Calculations on a substitutional Ni atom in silicon (charge +1, spin 1/2, about C3v symmetry, nucleus: Si with 4 Si at 2.35 to 2.36 Å, 5.87 Å from the atom with the most spin, mean of 3 alike) with DD-PBE0 on HSE06 geometries (remark: sensitive to the k-mesh) yield a Voronoi spin population of the atom of 0.027 electrons. Calculations on P on Si's site next to interstitial C in 4H-SiC [P63mc] (4H polytype, charge +1, spin 1, on the hexagonal site of Si, about Cs symmetry, nucleus: Si with 4 C at 1.79 to 1.88 Å, 1.79 Å from the atom with the most spin, mean of 2 alike) with HSE06 yield a Voronoi spin population of the atom of 0.048 electrons, a l = 0 projected spin population in the atom's PAW sphere of 0.007 electrons, a p-orbital spin population in the atom's PAW sphere of 0.017 electrons and a d-orbital spin population in the atom's PAW sphere of 0.017 electrons.